compound & symmetry & system & functional & remark & result \\
\hline
an extra W atom in amorphous GeSe & - & Fermi level at mid-gap & r²SCAN+rVV10 on r²SCAN geometries & not checked against measurements; a learned potential made the glass; no lower charge was tried & equilibrium charge state 0.00 e \\
Ir(111) surface with a 1/4 ML (2×2) oxygen overlayer in fcc hollow sites & - & Si atom (bonded to 3 H and N) of intact adsorbed SiH3(NMe2), at a coverage of 0.98/nm² & r²SCAN ΔSCF on r²SCAN+rVV10 geometries & its lab check passed, but had no case like this; at best metastable, as a reacted form is lower & binding energy of the Si 2p3/2 photoemission line (zero at the Fermi level, calibrated using one measured line) 100.61 eV \\
zircon (ZrSiO$_{4}$) & - & Ca$_{Zr}$ defect & HSE06 hybrid DFT & the host's gap may be too narrow & (2-/0) thermodynamic transition level above the valence band edge 0.97 eV; (2-/0) thermodynamic transition level below the conduction band edge 5.49 eV \\
nitrogen on the silicon site near the SiO$_{2}$/silicon(001) interface & - & Δz = 1.4 Å into Si from interface 2, site with coordination 4 (all Si) & TASK & one site in one model; shallow levels aren't counted & preferred charge state for a Fermi level at the Si valence-band edge 0.00 e; stable charge state with the Fermi level at the conduction band minimum of Si -1 e \\
C at the coincidence interface of Cu(111) with two sheets of 2H-MoS2 & - & one solute atom per 1.04 nm², matched at 19:12 surface cells, rotated by 6.6°, MoS2 strained by -0.2% and -0.2% & r²SCAN+rVV10 & the same calculation in r2SCAN missed its lab check; an idealized interface, with no sites tried inside the MoS2; includes a transfer of charge that parted faces wouldn't have & solute-induced change in the work of separation per solute atom in the Rice-Wang model, solute on the MoS$_{2}$ side after fracture (negative = embrittling) 3.02 eV; W$_{sep}$(segregated) − W$_{sep}$(clean) per unit area, solute on the MoS$_{2}$ fracture surface 0.46 J/m2 \\
amorphous ternary oxide containing indium and zinc in a mole ratio of 1 to 3 & - & O atom (bonded to 1 In and 3 Zn at 2.02 to 2.36 Å), sample 7, generated by quenching, no defect introduced & r²SCAN with semicore states & such values missed their lab check; a learned potential made the glass; the sign means little, as η is near 1 & C_Q (e²qQ/h) of ¹⁷O 1.45 MHz \\
Hf(NMe2)4 adsorbed on bare tetragonal W2N(001), of the β-Mo2N type & - & adsorbed without dissociation, 0.68/nm² & r²SCAN+rVV10 & this method missed its lab check; the surface is metastable, as it has a lower form & adsorption energy, negative when adsorption is favourable -4.88 eV \\
WCl$_{5}$ on the bare (110) surface of rutile SnO$_{2}$ & - & adsorbed without dissociation, 0.78/nm² & rev-vdW-DF2//r²SCAN+rVV10 & not checked against measurements; the gap nearly closes, so it's sensitive to the cell and method; depends on the slab's thickness; at best metastable, as a reacted form is lower in r2SCAN+rVV10 & adsorption energy, negative when adsorption is favourable -2.31 eV \\
2×1-reconstructed clean Ge(001) & - & neutral Bi atom on Ge's site, lateral cell area of 1.28 nm² & RPBE//r²SCAN+rVV10 & r2SCAN+rVV10 missed its lab check & E$_{seg}$(9→2), negative = favourable -0.63 eV; third-layer segregation energy between the dimer rows, referenced to the ninth layer, negative if favourable -0.41 eV; ΔE$_{seg}$ (L9 → L3, sub-dimer-row site), <0 favourable -0.40 eV; fourth-layer segregation energy between the dimer rows, referenced to the ninth layer, negative if favourable -0.34 eV; E(layer 4, under a dimer row) − E(layer 9) -0.29 eV; energy change on moving the atom from the ninth to the sixth layer -0.15 eV \\
TiB$_{2}$ (titanium diboride) & No. 191 & AlB$_{2}$ structure, under uniaxial tensile stress along [2$\bar{1}$$\bar{1}$0] & r2SCAN meta-GGA & - & lateral strain in the [0001] direction at 15% elongation -2.3 %; lateral strain in the [0001] direction at 17.5% elongation -2.5 % \\
hafnon (hafnium orthosilicate) & - & nearest-neighbor Si$_{Hf}$–Ti$_{Hf}$ pair, most stable configuration of each charge state & HSE06 hybrid DFT & the supercell may bias an open shell's anisotropy; not checked against measurements & change in defect formation energy at -1.5% volumetric strain under hydrostatic deformation, charge state -1, Fermi level at the VBM -230 meV; change in defect formation energy at +1.5% volumetric strain under hydrostatic deformation, charge state -1, Fermi level at the VBM 176 meV; formation enthalpy change of the defect in charge state -1 with -2% equibiaxial strain in the (001) plane, Fermi energy at the valence-band edge -926 meV; formation enthalpy change of the defect in charge state -1 with +2% equibiaxial strain in the (001) plane, Fermi energy at the valence-band edge 534 meV; formation enthalpy change of the defect in charge state -1 with uniaxial loading along [100] to -1% strain, preferred orientation, Fermi energy at the valence-band edge -248 meV; formation enthalpy change of the defect in charge state -1 with uniaxial loading along [100] to +1% strain, preferred orientation, Fermi energy at the valence-band edge 76 meV \\
water attack on cluster-modeled SiO$_{2}$ (SiF$_{3}$-OSiH$_{3}$) with Si-O bond rupture in aqueous solution & - & +2 explicit H2O, pure H2O, associative & ωB97M-V/C-PCM//B3LYP-D4 & this method missed its lab check & relative Gibbs energy of TS4 (Si-O bond breaking, 25 °C, separated reactants set to zero) 34.6 kJ/mol; Gibbs free energy of the product complex relative to the separated reactants at 25 °C 32.4 kJ/mol \\
ZnInGaO4 & R3m & Br on O's site, ordered model, (1 Ga + 3 Zn)-coordinated O site, charge +1, no free-carrier scattering, 1e20 defects/cm³ & PBEsol (partly with r²SCAN force constants) + T-matrix and Boltzmann transport & the same calculation in r2SCAN missed its lab check on dopants that give free carriers; the defect's scattering is probably a little low; the real, disordered material conducts heat much less well & κ$_{L}$ (⊥ c, 300 K) 19.3 W/m-K; κ$_{ph}$(300 K) along c 14.0 W/m-K \\
Al(CH3CH(CH2)CH3)Cl2 adsorbed on Al/Cu-terminated η2-CuAl(001) (axes b < c < a) & - & - & RPBE//rev-vdW-DF2 & the same calculation in rev-vdW-DF2 missed its lab check & surface binding energy of the adsorbate, E$_{b}$ (negative if bound) -1.12 eV; formation energy taking Al(s), CH$_{4}$(g), HCl(g) and H$_{2}$(g) as the reference states -0.07 eV \\
clean W(110) surface & - & band of the bend of CH bonded to two C and two W (mixed with the bend of CH bonded to two C and three W; the 4th highest in wavenumber of 5 such; one mode per cell) at the reacting site after the step RuCp2 → Ru(C5H5)* + C5H5*, A$_{cell}$ = 1.1 nm² & rev-vdW-DF2 & not checked against measurements; the product may have lower forms & infrared intensity per cell for polarization perpendicular to the surface 5.0 km/mol \\
clean InP(110) surface & - & etch step *In + *PH2 + HF(g) → *In-F + PH3(g) (HF turning PH2 into PH3; once the site has reacted with 2 HF), 1.47 nm² slab model & rev-vdW-DF2//r²SCAN+rVV10 & not checked against measurements; a better way to the gas may need less; a higher saddle may lie on the way; the saddle covers only a later part of the step & effective activation energy E$_{a}$,eff (largest rise from any state to any subsequent state, desorption included) 1.06 eV \\
SiC (carborundum) & No. 216 & F interstitial at the Si-core 30° Shockley partial dislocation, Burgers vector 1/6⟨112⟩, line along ⟨110⟩, glide plane (111), core structure: glide set, with its core atoms paired along the line, one defect per 12.3 Å of line & HSE06 on r²SCAN geometries & not checked against measurements & lowest-formation-energy charge state in the dislocation core, E$_{F}$ at midgap 1 e; thermodynamically stable defect charge state in bulk, midgap Fermi level 1 e; bulk defect level (+1/-1) above E$_{v}$ 1.15 eV \\
GaSb (gallium(III) antimonide) & No. 216 & primary knock-on antimony atom, PKA bonded to 4 Ga, 144-atom supercell, T = 0 K, recoil about 3° off [100] and 52° from the direction to a bonded neighbor, impact parameter 2.0 Å with the Ga atom 4.7 Å ahead, single trajectory at a PKA energy of 13.1 eV & PBEsol on r²SCAN geometries & not checked against measurements; the atoms were still rearranging at a trajectory's end & E$_{stored}$ (relaxed defect configuration) 1.23 eV \\
amorphous LaAlO3 & - & one H2O molecule, at one cell's lowest site, centred 2.41 Å from the nearest atom of the undisturbed glass, closest contact H to O 1.53 Å, at rest & r²SCAN+rVV10 & a learned potential made the glass; for the intact gas, which may also react with the glass & net Bader charge on the molecule -0.06 e; r$_{max}$ (longest bond in the molecule) 1.020 Å; maximum atomic displacement of the glass 0.50 Å; deformation energy of the glass 0.35 eV \\
HfZrO4 & Pc & Al on Zr's site next to interstitial H, polar orthorhombic phase, Hf and Zr in alternate (001) planes, charge +1, spin 1/2, about C1 symmetry, nucleus: H with 1 O at 0.98 Å and 1 Hf at 2.46 Å, part of the defect, 3.36 Å from the atom with the most spin & DD-PBE0 on HSE06 geometries & a lower, rearranged state exists & ¹H isotropic hyperfine coupling constant 0.28 MHz; T(¹H) (A∥ = A$_{iso}$ + 2T) 1.80 MHz; Voronoi spin population of the atom 0.001 electrons \\
the gas-phase ligand exchange Si(OCH3)4 + AlCl3 → SiCl(OCH3)3 + Al(CH3O)Cl2 & - & - & collision-limit rate theory on PBE0-D3(BJ)//ωB97X-D3(BJ) & not checked against measurements; no saddle was found, and the real rate may be far lower; the pair may be trapped as a complex & common logarithm of an upper bound on the second-order rate coefficient in cm³ molecule⁻¹ s⁻¹ at 100 °C in the infinite-pressure limit -12.0; common logarithm of an upper bound on the second-order rate coefficient in cm³ molecule⁻¹ s⁻¹ at 200 °C in the infinite-pressure limit -11.2; common logarithm of an upper bound on the second-order rate coefficient in cm³ molecule⁻¹ s⁻¹ at 300 °C in the infinite-pressure limit -10.7; common logarithm of an upper bound on the second-order rate coefficient in cm³ molecule⁻¹ s⁻¹ at 400 °C in the infinite-pressure limit -10.4 \\
amorphous-phase MgAl$_{2}$O$_{4}$ & - & one Ar atom, at one cell's bottleneck, in a ring of 4 Al, 1 Mg and 5 O atoms, centred 1.29 Å from the nearest atom of the undisturbed glass, closest contact Ar to Al 2.23 Å & PBE0-D3(BJ) on r²SCAN+rVV10 geometries & not checked against measurements; a learned potential made the glass; bonds of the glass change; a lower path may be missing & energy barrier for permeation from the gas phase to the highest saddle point on the most favourable path through the glass 5.29 eV; diffusion energy barrier ΔE$_{diff}$ (top of the easiest pathway through the glass, with the lowest-energy site as zero) 3.51 eV \\
reaction Hf(CH3O)(MeCp)2(CH3)(NH3)* → Hf(CH3O)(MeCp)2(CH3)(NH2)* + H* on Hf/N-terminated HfN(100) & - & - & harmonic transition-state theory on optB88-vdW//rev-vdW-DF2 & the same calculation in rev-vdW-DF2 missed its lab check on barriers; the barrier may be too low, as DFT didn't follow the whole path; the barrier may be far too high, as the path may not begin at the reactant's lowest pose & log10(k$_{1}$/s⁻¹), forward step, T = 200 °C -7.9; log10(k$_{1}$/s⁻¹), forward step, T = 300 °C -4.1; log10(k$_{1}$/s⁻¹), forward step, T = 400 °C -1.5; log10 of the reverse reaction rate per site in s⁻¹ at unit coverages and 300 °C -7.2 \\
the reaction Cu(hfac)2(g) + chd(g) → Cu(s) + 2 Hhfac(g) + C6H6(g) & - & Hhfac: hexafluoroacetylacetone (enol), chd: 1,3-cyclohexadiene, hfac: hexafluoroacetylacetonate & optB88-vdW//rev-vdW-DF2 & this method missed its lab check, putting depositions too far uphill & reaction energy from total electronic energies -1.08 eV; reaction Gibbs energy at 200 °C with all gaseous species at partial pressures of 1 bar -1.95 eV; reaction Gibbs energy at 300 °C with all gaseous species at partial pressures of 1 bar -2.11 eV; reaction Gibbs energy at 400 °C with all gaseous species at partial pressures of 1 bar -2.28 eV \\